ωB97X-D3(BJ) predicts that gaseous WOClI3 has a dipole moment of 0.79 D.
ωB97X-D3(BJ) predicts that gaseous B(CH3)2(OCH3) has a dipole moment of 1.44 D.
rev-vdW-DF2 gives gaseous Sr(hmds)2(tmeda) (from the crystal with space group C2/c, 2 formula units per primitive cell) a dipole moment of 8.54 D and a mean Sr–N bond distance of 2.604 Å.
ωB97X-D3(BJ) gives gaseous Ta(N(CH3)2)4(CH3) a dipole moment of 1.46 D.